Computed values

With rigid-ion Morse (force field), we obtain for Li₄BaSrO₄ (C2/m) (remark: doubtful: the cell and its end members may not have kept one structure) a Li₂SrO₂–Li₂BaO₂ mixing energy (P-3m1 endmembers as reference) of 8.592 meV/atom.